DFT results

wurtzite AlN (space group P63mc), Hf on Al's site next to a vacancy of Al, charge 0, spin 1, about Cs symmetry, nucleus: N with 4 Al at 1.89 to 1.90 Å, 2.9 Å from the atom with the most spin, mean of 2 alike | r2SCAN on HSE06 geometries | quadrupole coupling eQVzz/h of ¹⁴N: 0.05 MHz | net spin on the atom (in its Voronoi cell): 0.042 electrons
h-BN (space group P63/mmc), Mg–O defect pair (Mg_B–O_N), at the measured lattice, charge -1, spin 1/2, about Cs symmetry, nucleus: N with 3 B at 1.43 to 1.45 Å, 4.11 Å from the atom with the most spin, mean of 2 alike | r2SCAN on HSE06 geometries | quadrupole coupling eQVzz/h of ¹⁴N: 0.19 MHz | net spin on the atom (in its Voronoi cell): 0.001 electrons
GaN, Mn–Sn defect pair (Mn_Ga–Sn_Ga), charge 0, spin 5/2, about C1 symmetry, nucleus: N with 2 Ga at 1.92 to 1.93 Å, 1 Sn at 2.00 Å and 1 Mn at 2.09 Å, 2.09 Å from the atom with the most spin | r2SCAN on HSE06 geometries | quadrupole coupling eQVzz/h of ¹⁴N: -1.74 MHz | net spin on the atom (in its Voronoi cell): 0.076 electrons